| compound | space group | system | method | result |
|---|---|---|---|---|
| Zr3Ti3NbN7 | Cm | O substituting for N (site 1 of 7), 1 in 21 | PBEsol | N(E) within ~0.4 eV of E$_F$ 0.386 states/eV per atom |
| In$_4$HgP$_4$S | R3m, no. 160 | Se$_\text{S}$ center, 1 out of 4 | r2SCAN | ΔE$_{sub}$ 0.06 eV |
| MnMgSi(100) surface | P4/nmm, no. 129 | 5.7 Å thick film | LDA | net spin moment 0.79 μB per atom |
| AlCuTi | I4mm, no. 107 | Va$_\text{Cu}^{0}$ center, 27-atom host supercell | r2SCAN | N(E) within ~0.4 eV of E$_F$ 0.702 states/eV per atom |